Computed values

C2H2(ads) → 2 CH(ads) on Ru(0001) with 3.9 preadsorbed O atoms per nm², supercell area of 1.02 nm²; harmonic transition-state theory on optB88-vdW//rev-vdW-DF2 (remark: the same calculation in rev-vdW-DF2 missed its lab check on clean surfaces' barriers; any barrier to entering the layer is left out); base-10 logarithm of the reaction probability per incident gas molecule at 300 °C, if not blocked by the layer: 0.0
CH3OH* → CH2OH* + H* on Rh(111) already carrying 6.0 × 10¹⁴ Cl adatoms/cm², supercell area of 1.01 nm²; harmonic transition-state theory on r2SCAN+rVV10//rev-vdW-DF2 (remark: the same calculation in rev-vdW-DF2 missed its lab check on clean surfaces' barriers; any barrier to entering the layer is left out; the slab's lower magnetic state isn't used); base-10 logarithm of the reaction probability per incident gas molecule at 300 °C, if not blocked by the layer: -2.5
reaction Mo(CH2CHCH2)Cp(CO)2* → Mo(CH2CHCH2)Cp(CO)* + CO* on Mo(110) precovered with 4.6 H per nm², supercell area of 1.75 nm²; harmonic transition-state theory on rev-vdW-DF2 (remark: this method missed its lab check on clean surfaces' barriers; may be too fast, as any rise to the separated fragments isn't counted); base-10 logarithm of the reaction probability per incident gas molecule at 300 °C, if not blocked by the layer: 0.0